Computed values

Compound	Symmetry	Functional	Calculated band gap [eV]
monoclinic Ba2GdPaO6	P21/c	r²SCAN	3.68